Calculated properties

compound & system & theory & nearest-neighbor distance from the molecule's C to surface Ru [angstrom] & vertical distance of the precursor's Ru above the undisturbed layer's highest heavy atom [angstrom] & sum of the Bader net atomic charges over the adsorbed molecule [e] \\
\hline
bare Ru(0001) surface & dicarbonyl(cyclopentadienyl)(ethyl)ruthenium adsorbed on a full inhibitor layer of aniline (bound by aniline → C6H6N* + ½ H2; 1.9 per nm²), less one molecule per cell,, 1.57 nm² cell & r²SCAN+rVV10 & 1.92 & 0.3 & -1.03 \\